First-principles data

At the DFT-HSE06 level, PtCd15 (space group P-6m2) shows a density of states within about 0.4 eV of the Fermi level of 0.215 states/eV per atom. At the DFT (LDA) level, Cr₃S₄ (space group R-3) (at 2 GPa) shows a density of states within about 0.4 eV of the Fermi level of 0.672 states/eV per atom. According to TM, FeNi₂B (space group Pnma) (+1.5% biaxial strain in the (001) plane) has a density of states within about 0.4 eV of the Fermi level of 0.702 states/eV per atom, a spin polarisation near the Fermi level of -45.70 % and a largest spin moment on one atom of 2.461 μB. According to DFT-r2SCAN, Hf₃SnC₂ (space group P6₃/mmc) has a density of states within about 0.4 eV of the Fermi level of 0.240 states/eV per atom. At the mBEEF level, Ta₃WAl₁₂ (space group Immm) (+2% biaxial strain in the (001) plane) shows a density of states within about 0.4 eV of the Fermi level of 0.287 states/eV per atom. According to DFT-PBEsol, Hf₂TiRuO₈ (space group C2/m) has a density of states within about 0.4 eV of the Fermi level of 0.277 states/eV per atom, a spin polarisation near the Fermi level of -88.05 % and a largest spin moment on one atom of 1.421 μB. At the mTASK level, Nb₃Mo₂CrC₂N₄ (space group Cm) shows a density of states within about 0.4 eV of the Fermi level of 0.325 states/eV per atom. According to DFT-PBEsol, α-NaHg has a density of states within about 0.4 eV of the Fermi level of 0.374 states/eV per atom. According to optB88-vdW, BaCa₃Rh₆Cu₂ (space group R3m) (-3.6% uniaxial strain along [0001]) has a density of states within about 0.4 eV of the Fermi level of 0.917 states/eV per atom. According to PBEsol+SOC, TiCoNiAl (space group F-43m) has a density of states within about 0.4 eV of the Fermi level of 0.835 states/eV per atom and a largest orbital moment on one atom, in size of 0.017 μB. At the SOGGA11 level, NaCuNiSe₂ (space group Cm) shows a density of states within about 0.4 eV of the Fermi level of 0.823 states/eV per atom. According to DFT (LDA), Cu₈In₂Sb (space group C2/m) has a density of states within about 0.4 eV of the Fermi level of 0.252 states/eV per atom. According to HISS+SOC, Cu₉In₂Ge (space group P4/mmm) (+2% biaxial strain in the (110) plane) has a density of states within about 0.4 eV of the Fermi level of 0.248 states/eV per atom, an energy relative to the unstrained cell of 6.986 meV/atom and a mean in-plane stress, positive in tension of 3.902 GPa. At the DFT-PBEsol level, Zr₃IrCoNiAl₃ (space group P-62m) shows a density of states within about 0.4 eV of the Fermi level of 0.526 states/eV per atom and an energy relative to the P-6 order of 0.481 meV/atom. According to DFT-r2SCAN, TiHf2NbO8 (space group Cm) (-1.2% uniaxial strain along [001]) (remark: doubtful: the average over energy may be far from the value at the Fermi level itself, and can even change the other way) has a density of states within about 0.4 eV of the Fermi level of 0.541 states/eV per atom. According to DFT-r2SCAN, Ca₃Cu₇MgZn (space group R3m) has a density of states within about 0.4 eV of the Fermi level of 0.458 states/eV per atom.